| compound | symmetry | system | method | remark | result |
|---|---|---|---|---|---|
| epsilon-InSe | P-6m2 | Fe substituting for Se (site 1 of 2), 25% Fe | LDA | doubtful: the moment doesn't fit the electron count, so bands are partly filled on this k-mesh | total spin moment per cell 2.51 Bohr magnetons; maximum site-projected spin moment 2.484 Bohr magnetons |
| TaPt3Se8 | P-3m1 | - | rVV10 | - | mean density of states in a window of roughly ±0.4 eV centred on EF 0.334 states/eV per atom |
| (100) Ag₂TeI₄ surface | I4/m | t_film = 8.0 Å | PBEsol | - | surface formation energy 0.21 J/m² |
| Ga₆N₃P₂As | Pm | neutral point defect Vac_N (site 1 of 3), supercell of 24 atoms | r2SCAN | - | average nearest-neighbor outward relaxation at the defect site 0.001 Å; maximum host-atom displacement 0.199 Å |
| (100) CdNaPS₄ surface | I4̄ | t_film = 9.6 Å | HSE06 | - | conduction band minimum below the vacuum level 2.94 eV |
| (110) RuSbAs surface | P2₁/c | t_film = 12.4 Å | LDA | doubtful: it includes the strain energy of another functional's geometry | surface formation energy 1.79 J/m² |
| Al₃Co₂Ti₃ | P6̄2m | - | WC | doubtful: it includes the strain energy of another functional's geometry | E_f -0.49 eV per atom |
| (101) AlGaSrS₄ surface | P4/nbm | t_film = 9.2 Å | TM | doubtful: it includes the strain energy of another functional's geometry | surface formation energy 0.79 J/m² |
| BaPtNiAl5 | Imm2 | (100) surface, 10.3 Å film | r2SCAN | - | work function Φ 3.79 eV |
| Sn₂Si₅Ge₇ | I4̄m2 | point defect Sb_Ge (site 1 of 4), 1 of 14 replaced | r2SCAN | - | lattice parameter along the a axis 4.057 Å; lattice constant c 40.30 Å; average distance from the dopant site to its 4 nearest neighbors 2.609 Å; change in average atomic volume 1.929 % |
| NbLuLa₂O₇ | Ama2 | - | HSE06 | - | crystallographic density Dx 7.040 g cm⁻³; mean distance to the closest neighbouring atom 2.103 Å; lattice parameter along the a axis 7.668 Å; b-axis length 7.509 Å; lattice constant c 10.78 Å; mean La–neighbor distance (4 nearest neighbors) 2.417 Å |
| Sn₂HfSiO₈ | I4̄m2 | neutral point defect Vac_Sn (8-fold site), supercell of 48 atoms | vdW-DF-cx | doubtful | total spin moment per cell 0.282 Bohr magnetons; maximum site-projected spin moment 0.079 Bohr magnetons |
| Ni₃Mo | Pm3̄n | neutral point defect Vac_Mo, supercell of 32 atoms | r2SCAN | - | calculated HOMO-LUMO energy gap ΔEHL 0.000 eV |
| TiCaF₆ | C2/m | - | HSE06 | - | lattice parameter along the a axis 10.11 Å; b-axis length 5.837 Å; lattice constant c 5.836 Å; crystallographic density Dx 2.385 g cm⁻³; mean distance to the closest neighbouring atom 1.914 Å; angle between the a and c axes of the conventional cell 125.3 deg |
| (100) Ni₂ScGe₂ surface | I4/mmm | t_film = 5.8 Å | r2SCAN | - | surface formation energy 1.72 J/m² |
| Cd2SnO4 | Pbam | Br substituting for O (4-fold site), 1 in 16 | PBEsol | - | ΔE_sub 2.93 eV |
| orthorhombic ScLaO₃ | - | - | r2SCAN | doubtful: it includes the strain energy of another functional's geometry | E_f -3.88 eV per atom |
| ZrTiZnGa | I-4m2 | Nb substituting for Zr, 1 in 8 | r²SCAN+SOC | - | mean density of states in a window of roughly ±0.4 eV centred on EF 0.702 states/eV per atom |
| GaAlSbP | Pm | - | LDA | - | average electron effective mass 0.09 m₀ |
| (112̄0) Sr₂P surface | R3̄m | t_film = 4.5 Å | PBEsol | - | work function Φ 2.62 eV |
| MgPdGa | I4mm | (100) surface, 6.5 Å film | WC | doubtful: it includes the strain energy of another functional's geometry | surface formation energy 1.44 J/m² |
| Mo₅Ta₄Ti | P4/mmm | - | PET-OMAD-S (machine-learned potential) | - | frequency of the lowest Γ-point optical mode (negative values denote imaginary frequencies) 33.07 1/cm |
| (100) Ga₂IrTi₅ surface | I4/mmm | t_film = 9.0 Å | HSE06 | doubtful: it includes the strain energy of another functional's geometry | surface formation energy 1.93 J/m² |
| (101̄0) Zn₂Cu₇ surface | P6̄2m | t_film = 18.0 Å | LDA | - | work function Φ 5.00 eV |